Simulation summary

HSEsol predicts that wurtzite CdS in P63mc (on the lattice of HgS) has a theoretical band gap of 1.98 eV. In experiments on unstrained CdS (wurtzite, P63mc), the band gap is 2.42 eV (at Γ). AM05 predicts that LiPb2O6I in Fm-3m (-1.5% biaxial strain in the (111) plane) has a theoretical band gap of 2.08 eV.